Calculated properties

1. (111) surface of germanium with every outermost atom terminated by a single chlorine atom, etch step (*Ge)3GeCl + MeOH(g) → (*Ge)3Ge(OCH3) + HCl(g) (MeOH replacing Cl), simulation cell of 1.25 nm²: rev-vdW-DF2//r2SCAN+rVV10 (remark: r2SCAN+rVV10 missed its lab check on barriers) activation barrier (from the adsorbed state) 0.99 eV, transition-state energy (relative to the separated reactants) 0.81 eV, reverse barrier (from the adsorbed products) 0.55 eV, overall barrier (largest rise from any state to a later one, desorption included) 0.99 eV
2. H at an interstitial site in amorphous In-Ga-Zn oxide (In:Ga:Zn = 2:1:3 at. ratio), q = +1, O–H group with O–Zn = 1.98, 2.00, 2.09 Å and H···O = 1.47 Å to the next O: r2SCAN (remark: a learned potential made the glass; this method's wavenumbers just missed their lab check) harmonic O-H stretch wavenumber 2604 cm-1, O-H bond length 1.022 Å, Bader charge of H 0.63 e
3. a-InGaZnO4 (low density, 4.75 g/cc), In atom (bonded to 5 O; 3.86 Å from the defect) at an O vacancy (charge +2; the missing O was bonded to 2 In and 1 Ga; nearest metals In at 1.9 Å, In at 2.5 Å, Ga at 2.7 Å, Ga at 3.4 Å and In at 3.8 Å): r2SCAN (remark: not checked against measurements; a learned potential made the glass; without the cell's charged background, about 0.2 eV higher per unit of positive charge; with the core hole its sign may differ) initial-state In 1s binding-energy shift (relative to its element's mean in the defect-free film) 0.30 eV, initial-state In 1s binding-energy shift (relative to the same atom without the defect) 0.27 eV
4. Sn-O scission by HF(aq) in Sn(OH)3-OSn(OH)2CH3 (Sn-oxo resist cluster model), 3 additional explicit waters, etchant concentration 1 mol/L, via initial coordination of the entering group to the metal: LC-ωPBE-D3(BJ)/SMD//B3LYP-D4 (remark: this method missed its lab check; rough, as its top isn't a saddle; the metal has fewer neighbors than in many solids, so may react far more easily than its film; the metal may hold too few waters; ωB97M-V's barriers on metals are below measured ones; forms with a further bridge, which can be much lower, were left out) Gibbs energy barrier at 25 °C (largest rise from the reactants or any minimum reached first) 36.9 kJ/mol, log10 of the Eyring rate per bond in s⁻¹ (25 °C, 1 mol/L of etchant) 6.3
5. NiSi2 (Fm-3m, #225), free-standing (111) slab, 0.62 nm thick,, 6 atomic planes, both sides ending in Si 0.78 Å above the adjacent Ni plane as cut, ordered F overlayer adsorbed on the upper side at 8 atoms nm⁻², current in the [10-1] direction at 300 K: PBEsol on rescaled r2SCAN geometries (remark: not checked against measurements) ballistic conductance per width 5.60 G₀/nm, ballistic conductance per cross-sectional area 0.697 ×10¹⁵ S/m², ratio to the bulk's ballistic conductance per area 1.19, ratio to the bulk's conductivity (at the same constant relaxation time) 1.20
6. gas-phase dissociative ionization e⁻ + WO(NMe2) → W(NMe2) + O⁺ + 2 e⁻: CCSD(T)//ωB97X-D3(BJ) (remark: not checked against measurements) thermochemical threshold energy at 0 K 20.78 eV
7. dmbd adsorbed on Al-terminated RuAl(100), dmbd: 2,3-dimethylbutadiene: detailed balance with unit sticking on r2SCAN+rVV10//rev-vdW-DF2 (remark: the same calculation in rev-vdW-DF2 missed its lab check on binding energies) log10 of the desorption rate constant in s⁻¹ (200 °C) -2.3, log10 of the desorption rate constant in s⁻¹ (300 °C) 1.3, log10 of the desorption rate constant in s⁻¹ (400 °C) 3.7
8. an interstitial H2 molecule in amorphous In-Ga oxide (In:Ga = 1:5): r2SCAN (remark: a learned potential made the glass; not checked against measurements) standard deviation over sites beside voids of the lowest single-hop barrier (charge 0, H2 moves to another place) 0.36 eV, standard deviation over sites beside voids of the lowest single-hop barrier (charge 0, from H2 to one H on metal and a hydroxyl) 0.23 eV